Simulation summary

Q: What does DD-r2SCAN give for substitutional Hg on the Si site (HgSi) in quartz (O2Si) (P3221) (total magnetic moment 0 μB for q = 0 and 1 μB for q = -1, metastable configuration at q = -1) (remark: a lower electronic state was found; such values missed their lab check)?
A: The vertical emission energy if radiative (electron capture at charge 0) is 0.54 eV, the vertical photoionization energy (electron release from charge -1) is 9.86 eV, the vertical emission energy if radiative (hole capture at charge -1) is 0.72 eV and the vertical photoionization energy (hole release from charge 0) is 10.04 eV.

Task: estimate the detailed balance with unit sticking on rev-vdW-DF2 result for SiCl3N(C(CH3)(NCH3))(CH3) adsorbed on Si-terminated IrSi(011) (axes b < a < c) (remark: this method missed its lab check on binding energies; a lower, chelated state may have been missed).
Answer: log10 of the desorption rate constant in s⁻¹ (200 °C) 5.7, log10 of the desorption rate constant in s⁻¹ (300 °C) 8.1 and log10 of the desorption rate constant in s⁻¹ (400 °C) 9.8

Task: estimate the HSE06 result for a vacant Al site (VAl) in θ-Al2O3 (charge +1, spin 1, on the Al site with 4 O at a mean 1.77 Å, about C1 symmetry, nucleus: O with 3 Al at 1.76 to 1.84 Å, 7.72 Å from the atom with the most spin) (remark: the state is in doubt).
Answer: net p spin on the atom (in its PAW sphere) 0.017 electrons

Q: What does one-shot HSE06 on r2SCAN+rVV10 orbitals and geometries give for C2/m β-Ga2O3 as a free-standing (-201) film of 6 cation layers (indexed on a 12.2 × 3.0 × 5.8 Å cell, 2×1 cell, with 1 × (3 O replaced by 2 N) on each face per 45 Å² cell) (remark: not checked against measurements; the k-mesh can miss a band edge)?
A: The ionisation energy (mean of both faces) is 7.56 eV, the electron affinity (mean of both faces) is 4.25 eV and the computed band gap (counting any surface states) is 3.32 eV.

Q: What does RPBE ΔSCF on r2SCAN+rVV10 geometries give for a surface Al atom (bonded to 6 Ru and 3 Al, and to C and Mo of the adsorbate; level with the adsorbate-free surface's top heavy atom; one of 2 alike) beside intact adsorbed Mo(CO)6 on clean (110) surface of RuAl (at a coverage of 1.00/nm²) (remark: its lab check passed, but had no case like this; its calibration, in a metal, may not carry over; at best metastable, as a reacted form is lower)?
A: The core-level Al 2p3/2 binding energy (from the Fermi level, calibrated to one measured line) is 72.20 eV.

Q: What does r2SCAN+rVV10 give for 4H-SiC(0001), with one H on each top Si atom, after replacing 6.1 H per nm² by F (0.98 nm² supercell) (remark: on the hexagonally stacked one of this polytype's two terraces)?
A: The mean Bader charge (added F bonded to 1 Si) is -0.87 e and the mean F-Si bond length (added F bonded to 1 Si) is 1.595 Å.

Task: estimate the ωB97M-V//ωB97X-D3(BJ) result for gaseous BF3 (name: boron trifluoride) (remark: unsure, as CCSD(T) disagrees; may be wrong, to judge by measurements).
Answer: adiabatic ionization energy 15.22 eV

Q: What does optB88-vdW//r2SCAN+rVV10 give for MoCl5 adsorbed on a full inhibitor layer of butylphosphonic acid (bound by BuPO3H2 + OH* → PC4H10O3* + H2O; 3.3 per nm²), less one molecule per cell, on amorphous HfO2 film surface with an areal OH density of 6.7/nm² (surface cell area 1.19 nm²) (remark: not checked against measurements; includes a rearrangement of the surface; one patch of a glass that a learned potential made)?
A: The molecular adsorption energy (negative if bound) is -1.49 eV.